Compound, Symmetry, Method, Density of states at the Fermi energy [per eV per atom]
Y-Rh-Pt compound YRhPt2, P4/mmm, DFT-r2SCAN, 0.94
Ba6S5 (barium sulfide), C2/m, r2SCAN+rVV10, 0.37
Fe-Ni-Ag compound Fe2Ni9Ag, P4/mmm, DFT-r2SCAN, 0.64
Ag-Sn-Bi compound AgSn2Bi, R-3m, r2SCAN+rVV10, 0.47